Calculations on an O atom (bonded to 2 In and 1 Ga; 3.61 Å from the defect) at interstitial H (charge +1; as a hydroxyl; nearest metals Ga at 2.4 Å, Ga at 2.4 Å, In at 2.8 Å, In at 2.9 Å and Ga at 3.0 Å) in amorphous ternary oxide containing indium and gallium in a mole ratio of 1 to 1 with HSE06 on r2SCAN geometries (remark: such values missed their lab check; a learned potential made the glass; includes a lasting rearrangement of the glass) yield a nuclear quadrupole coupling constant C_Q of ¹⁷O of 6.60 MHz.